DFT results

With PBEsol, we obtain for Y3In3Se2S4 in P1 (remark: doubtful) a mean clamped-ion dielectric constant of 10.04 and a long-wavelength index of refraction (isotropic average) of 3.168.
Calculations on Heusler TiRu2Si with SevenNet-l3i5 (machine-learned potential) yield a polycrystalline longitudinal sound velocity of 6.304 km s⁻¹, a polycrystalline transverse sound velocity of 2.537 km s⁻¹ and a Θ_D (elastic) of 359.0 K.
With DSH, we obtain for the neutral H(i) defect in Ca3InN3 in P63/m (supercell of 28 atoms) (remark: doubtful) a maximum site-projected spin moment of 0.033 μB.
With PBEsol, we obtain for the Sc(Th) defect in ThSnI6 in P-31c (1/4 substitution) a substitution energy E_sub of 1.34 eV.
Calculations on K4CuAgSbBi in Cm with N12 yield a cell volume per atom of 34.3 Å³/atom.
Calculations on the P(Te) defect in Pt2Bi3Te in P-3 (1/6 substitution) with BEEF-vdW (remark: doubtful) yield an electronic DOS in a window of about ±0.4 eV centered on the Fermi energy of 0.522 states/eV per atom.
Calculations on ScIrRh6 in Fm-3m with BLYP yield an electronic DOS in a window of about ±0.4 eV centered on the Fermi energy of 0.926 states/eV per atom.
Calculations on AgHg2InSeS3 in Cm with HSE06 yield a calculated band gap of 0.78 eV.
Calculations on the Zn(Al) defect in Ca2Al2Se5 in P-3m1 (1/8 substitution) with HSE06+D3(BJ) (remark: doubtful) yield a M_tot per cell of 0.000 μB and a maximum site-projected spin moment of 0.000 μB.
With r2SCAN+D3(BJ), we obtain for the (111) surface of Sc6In2O in Fm-3m (15.4 Å film) a work function of 3.89 eV.
With r2SCAN, we obtain for BaMg2AgZn in I4mm an electronic DOS in a window of about ±0.4 eV centered on the Fermi energy of 0.631 states/eV per atom.
Calculations on the (110) surface plane of ordered Hf0.6Zr0.4C in I4/mmm (9.3 Å slab) with HSE06 yield a calculated band gap of 0.00 eV.
Calculations on the P(O) defect (1-fold site) in Bi2TiO5 in Cmc21 (1/20 substitution) with LDA yield a M_tot per cell of 1 μB and a maximum site-projected spin moment of 0.310 μB.
With PET-OMat-S (machine-learned potential), we obtain for the Bi(Mo) defect in WMoS2Te2 in P21/m (1/4 substitution) (remark: doubtful: it includes the strain energy of another functional's geometry) a substitution energy E_sub of 3.48 eV.
With LDA, we obtain for the (110) surface of Y3Co2Zn in P4/mmm (9.4 Å film) a magnetization M of 0.00 μ_B/atom.
Calculations on the (11-20) surface plane of PtAg2Cu4 in R3m (4.1 Å slab) with HSE06 yield a calculated band gap of 0.00 eV.
With optB88-vdW, we obtain for BaZnS2 in P42/m a stiffness matrix element C44 of 19.43 GPa, an ω_max(Γ) of the simulation cell of 298.5 1/cm, a VRH Poisson's ratio of 0.299, a polycrystalline longitudinal sound velocity of 3.809 km s⁻¹, a polycrystalline transverse sound velocity of 2.038 km s⁻¹ and a Θ_D (elastic) of 214.1 K.
With r2SCAN, we obtain for the (10-10) surface plane of HfNiGe in P63mc (7.0 Å slab) a surface formation energy of 2.37 J m-2.
Calculations on TiSe in Cmme with LDA yield an electronic DOS in a window of about ±0.4 eV centered on the Fermi energy of 0.722 states/eV per atom.
With rev-vdW-DF2, we obtain for the (100) surface plane of Hf2Au3 in P4/nmm (7.0 Å slab) an electronic DOS in a window of about ±0.2 eV centered on the Fermi energy of 0.635 states/eV per atom.
Calculations on the (101) surface plane of PtAu4 in I4/m (3.4 Å slab) with BEEF-vdW yield a calculated band gap of 0.00 eV.
Calculations on the Au(Be) defect in orthorhombic beryllium silicon nitride (1/8 substitution) with r2SCAN+D3(BJ) yield a M_tot per cell of 1 μB and a maximum site-projected spin moment of 0.339 μB.
Calculations on the Cl(S) defect (site 3 of 7) in P2S7 in P-1 (1/28 substitution) with r2SCAN+D4 yield a M_tot per cell of 1 μB and a maximum site-projected spin moment of 0.354 μB.
Calculations on Te substituting for P in Ni5ZnP in P4/mmm (1 in 4) with PBEsol+DMFT yield a largest long-lived d-shell local moment in the paramagnetic state of 0.165 μB and a maximum equal-time d-shell moment of 0.980 μB.
With r2SCAN+rVV10, we obtain for a two-dimensional structure of BiRhBr6 in C2 (1-layer slab) a calculated band gap of 1.86 eV.
Calculations on the (101) surface plane of Hf2Rh2Au in P4/mbm (10.3 Å slab) with HSE06 yield a calculated band gap of 0.00 eV.
With r2SCAN, we obtain for the (110) surface plane of CuIn3 in P21/m (3.5 Å slab) an average nearest-neighbour interatomic distance of 2.663 angstrom, a slab thickness between the outermost nuclei of 3.168 angstrom and a minimum distance between any two atoms of 2.630 angstrom.
With r2SCAN+D3(BJ)-ATM, we obtain for the (100) surface plane of Rb4IrO4 in I4/m (8.2 Å slab) (remark: not the ground state) a maximum site-projected spin moment of 1.329 μB.
Calculations on the (110) surface plane of TiTaW2 in F-43m (9.0 Å slab) with N12 yield an electronic DOS in a window of about ±0.2 eV centered on the Fermi energy of 1.237 states/eV per atom.
Calculations on the (100) surface of Cs2MoOBr5 in I4mm (15.0 Å film) with HISS yield a valence band maximum below the vacuum level of 7.43 eV.
With r2SCAN, we obtain for Sr2IrZn in R3m an electronic DOS in a window of about ±0.4 eV centered on the Fermi energy of 0.561 states/eV per atom.
With PBEsol, we obtain for YCoSb2 in P4/nmm a cell volume per atom of 21.3 Å³/atom.